DFT results

| Crystal | Space group | Case | Theory | Remark | Result |
|---|---|---|---|---|---|
| tetragonal double perovskite Sr2ZnWO6(100) surface | - | 11.1 Å slab | vdW-DF3-opt1 | - | conduction band minimum below the vacuum level 3.1 eV |
| SrRuO3 | I4/mcm | Zr substituting for Sr, 1 in 8 | GGA-PBEsol | - | D(E) averaged from about 0.4 eV below to about 0.4 eV above EF 0.576 states/eV per atom; spin polarisation of the electronic states near the Fermi level -27.12 %; cell spin magnetic moment 11.7 Bohr magnetons; largest local spin magnetic moment μ_spin 0.877 Bohr magnetons |
| La2Ta2O5Se2 | #139 | neutral native lanthanum interstitial, cell size N_atoms = 33 | r²SCAN | - | displacement d_max of the most displaced host atom 0.177 Å |
| ordered Ga0.75Al0.25BN2 | #8 | neutral gallium on the boron site (site 2 of 3), cell size N_atoms = 32 | HSE | - | computed largest Eg near the Fermi energy 3.327 eV; computed E_LUMO − E_HOMO 3.327 eV |
| PrGeSi | Imma | - | GGA-PBEsol | doubtful: the cells may differ in a second way, such as a distortion that only some of them made, so their differences needn't come from the stated change | net spin moment 0.7 Bohr magnetons per atom |
| RuFeP4(110) surface | #10 | 9.7 Å slab | GGA-PBEsol | - | E_surf 1.7 J/m^2 |
| LaRu2Ge2 | #139 | - | r²SCAN | - | D(E) averaged from about 0.2 eV below to about 0.2 eV above EF 0.409 states/eV per atom |
| CoCu4Al5 | #12 | - | r²SCAN | - | D(E) averaged from about 0.2 eV below to about 0.2 eV above EF 0.317 states/eV per atom |
| IrZn8 | #139 | - | PET-MAD-S 1.6 (machine-learned potential) | - | elastic stiffness coefficient c44 32.33 GPa; Poisson's ratio from the Hill-averaged bulk and shear moduli 0.414; polycrystalline P-wave velocity 3.586 km s⁻¹; polycrystalline transverse sound velocity 1.375 km s⁻¹; Debye temperature derived from elastic moduli 192.9 K |
| Zr2ZnAl | #139 | - | GGA-PBEsol | - | formation energy per atom -0.4 eV/atom |
| RhCoAl2 | Fm-3m | neutral Rh-on-Al antisite, 32-atom cell | HSE | - | D(E) averaged from about 0.4 eV below to about 0.4 eV above EF 0.278 states/eV per atom |
| La2PtAu3Al4 | #115 | neutral lanthanum vacancy, cell size N_atoms = 30 | r2SCAN+SOC | - | D(E) averaged from about 0.4 eV below to about 0.4 eV above EF 0.511 states/eV per atom |